Computed values

The (010) surface plane of orthorhombic intermetallic La2PdCu in #38 (film thickness 3.9 Å) was studied in r2SCAN, where its density of states within about 0.2 eV of the Fermi energy equals 1.206 states/eV per atom.

Within HSE06, the (100) surface plane of tetragonal yttrium bismuth selenide Y5Bi4Se in #87 (film thickness 9.7 Å) (remark: doubtful: it includes the strain energy of another functional's geometry) is found to have a surface energy σ of 0.74 J/m2.